SnCuAu$_2$Sr in I-4m2, no. 119 by HSE06 => formation energy per atom -0.4 eV atom⁻¹
ZnBe$_3$S$_3$Se in R3m, no. 160 by PBEsol => harmonic mean of the directional hole effective masses 0.428 m_0, isotropic shear modulus μ (Hill approximation) 50.36 GPa, isotropic Young's modulus in the Voigt–Reuss–Hill (VRH) scheme 126.2 GPa, C$_{11}$ 155.4 GPa, C$_{12}$ 48.66 GPa
Cd$_2$BeTe$_3$ in P3m1, no. 156, +1.2% biaxial strain in the (0001) plane by r2SCAN => elastic strain energy 2.064 meV/atom, direction-averaged in-plane stress σ$_{ip}$ (positive for tension) 0.874 GPa
Mn$_2$SnS$_6$ in P-3m1, no. 164, on the lattice of TiMn2S6 by HSE06 => highest spin moment of any atom 3.413 μB
Sn$_2$GeSi in Pmm2, no. 25, +1.5% biaxial strain in the (001) plane by GFN1-xTB (tight binding) => volume per atom 28 Å3/atom
MgHg4Se4Te in I-4m2 by PBEsol => volume per atom 29 Å3/atom
ZrCaO$_3$ in Cmcm, no. 63 by PBEsol => mean high-frequency relative permittivity 4.620, orientationally averaged refractive index in the long-wavelength limit 2.150; vs observed: ZrCaO3 (orthorhombic perovskite, Pnma): refractive index = 2.06 (at 589 nm, greatest principal value)
K3AgZn2Se4 in Cm by BLYP (remark: doubtful) => harmonic mean of the directional hole effective masses 5.186 m_0
Sr3Tl2As4 in C2/m by TASK => density of states within about 0.2 eV of the Fermi energy 0.078 states/eV per atom
ZnNbSc$_2$ in P4/mmm, no. 123 by PET-MAD-S 1.6 (machine-learned potential) => formation energy per atom -0.1 eV atom⁻¹
LiC2S2 in C2/m by r2SCAN => harmonic mean of the directional hole effective masses 0.820 m_0
VAu$_3$S$_3$Se in R3m, no. 160 by HSE06 (remark: without LO-TO splitting) => highest Γ-point phonon frequency 385 cm⁻¹
In$_4$Au$_2$Cu in R-3m, no. 166 by HSE06 => volume per atom 22 Å3/atom
LuLi$_2$O$_6$I in R-3, no. 148, at 8 GPa by r2SCAN => volume per atom 11 Å3/atom
BeZnCd2Se4 in P-42m by PBEsol => m$_e$* 0.11 m_0
NiCo$_5$Pt$_2$Ge$_4$ in Fmm2, no. 42 by PBEsol+DMFT => maximum long-time d-shell magnetic moment in the paramagnetic phase 0.649 μB, largest instantaneous d-shell magnetic moment 1.518 μB, m*/m$_{band}$ 1.766
Sn$_2$GeSi$_2$ in R-3m, no. 166, +1.6% biaxial strain in the (0001) plane by PET-MAD-S 1.6 (machine-learned potential) => elastic strain energy 4.572 meV/atom, direction-averaged in-plane stress σ$_{ip}$ (positive for tension) 1.740 GPa
MgTlF3 in Pm-3m by r2SCAN+SOC => calculated direct band gap 4.466 eV
Au$_2$RhSc in P4/mmm, no. 123, +3% uniaxial strain along [110] by PBEsol => volume per atom 16 Å3/atom
NbScO$_4$ in I4$_1$/amd, no. 141 by r2SCAN => m$_e$* 0.99 m_0
Tl$_2$Lu$_2$SSe$_3$ in P3m1, no. 156 by vdW-DF (remark: doubtful: it includes the strain energy of another functional's geometry) => formation energy per atom -1.5 eV atom⁻¹
Sn$_3$Hg$_5$Se$_8$ in R-3m, no. 166 by r2SCAN => volume per atom 25 Å3/atom
ScAg$_2$NaCl$_6$ in R-3, no. 148 by HSE06 => volume per atom 25 Å3/atom
Cu$_2$B$_2$S$_3$Se in C2, no. 5, +2% biaxial strain in the (001) plane, other dimensions held by PBEsol => static dielectric constant κ 10